Calculated properties

[r²SCAN] BeAs2 in C2/c: static relative permittivity = 12
[PBEsol+U] Sr3Cu2O5 in Immm, orthorhombic: static relative permittivity = 15
[r²SCAN+rVV10 and HSE06] C22H12MnO8 in P-1: static relative permittivity = 5
[r²SCAN] Tb2Ti2O5S2 in I4/mmm, tetragonal: static relative permittivity = 36
[r²SCAN+rVV10 and HSE06] C12H6MnN2O4 in C2/c, monoclinic: static relative permittivity = 4
[r²SCAN] CaCr2O7 in P21, monoclinic: static relative permittivity = 6
[r²SCAN+U and HSE06] VO2 in C2/m, monoclinic: static relative permittivity = 18; vs expt.: VO2 (monoclinic, P21/c): static permittivity = 30 (low-temperature insulating phase, approximate)
[r²SCAN+U and HSE06] BaLaMnNbO6 in P1, triclinic: static relative permittivity = 32
[r²SCAN and r²SCAN+rVV10] γ-Sr2GeSe4: static relative permittivity = 11
[r²SCAN and r²SCAN+rVV10] GeO in Imm2, orthorhombic: static relative permittivity = 7
[r²SCAN] La2InAlO6 in P21/c: static relative permittivity = 23
[r²SCAN] Ga2Si2O7 in P21/c: static relative permittivity = 8
[r²SCAN] Nd3Si2O8Cl in C2/c, monoclinic: static relative permittivity = 12
[r²SCAN] ZnRhF5 in C2/c, monoclinic: static relative permittivity = 8
[r²SCAN+U and HSE06] CaMg14CrO16 in Pmmm, orthorhombic: static relative permittivity = 11
[r²SCAN] Cs2HfF6 in P-3m1: static relative permittivity = 7